amorphous HfO₂ with 6.7 OH/nm², reaction O-H* + HfI4 → O-HfI3* + HI at a full inhibitor layer of (dimethylamino)trimethylsilane (bound by SiMe3(NMe2) + H* → SiC3H9* + C2H7N; 2.5 per nm²), less one molecule per cell,, cell footprint 1.19 nm², gas pressure set to 10 Pa / transition-state theory on HSE06-D3(BJ)//r2SCAN+rVV10 (remark: not checked against measurements; a higher saddle may lie on the way; a lower path may exist; from a constrained structure, not a true saddle; one patch of a glass that a learned potential made; the rate leaves out the wait in a deeper state, so may be far too fast; the top may be a constrained point on the way into the layer; with estimated vibrations) / common logarithm of the net per-site reaction rate in s⁻¹ at 150 °C, competition from other reactions ignored 0.3 / common logarithm of the net per-site reaction rate in s⁻¹ at 250 °C, competition from other reactions ignored 2.7
amorphous SiO₂ with 4.1 OH/nm², reaction O-[C10H23Si]* + HfCl4 → O-HfCl3* + [C10H23Si]Cl at a full inhibitor layer of (dimethylamino)dimethyl(octyl)silane (bound by SiMe2(nOct)(NMe2) + H* → SiC10H23* + C2H7N; 2.8 per nm²), less one molecule per cell,, cell footprint 1.45 nm², gas pressure set to 10 Pa / transition-state theory on r2SCAN+rVV10 (remark: not checked against measurements; an unconfirmed saddle; one patch of a glass that a learned potential made; the reference layer relaxed to a lower form; the separated products may be too high; the slab has a lower form; with estimated vibrations) / common logarithm of the net per-site reaction rate in s⁻¹ at 150 °C, competition from other reactions ignored -14.7 / common logarithm of the net per-site reaction rate in s⁻¹ at 250 °C, competition from other reactions ignored -12.0 / common logarithm of the net per-site reaction rate in s⁻¹ at 350 °C, competition from other reactions ignored -10.1
bare TiN(100) surface, reaction Ru(tmm)(CO)3 → Ru(tmm)(CO)2* + CO* (Ru(tmm)(CO)3 = tricarbonyl(trimethylenemethane)ruthenium) at a full inhibitor layer of phenylphosphonic acid (bound by PhPO3H2 → PC6H6O3* + ½ H2; 4.5 per nm²), less one molecule per cell,, cell footprint 1.78 nm², gas pressure set to 10 Pa / transition-state theory on rev-vdW-DF2//r2SCAN+rVV10 (remark: not checked against measurements; a higher saddle may lie on the way; from a constrained structure, not a true saddle; with estimated vibrations) / common logarithm of the net per-site reaction rate in s⁻¹ at 150 °C, competition from other reactions ignored -31.4 / common logarithm of the net per-site reaction rate in s⁻¹ at 250 °C, competition from other reactions ignored -25.9 / common logarithm of the net per-site reaction rate in s⁻¹ at 350 °C, competition from other reactions ignored -22.1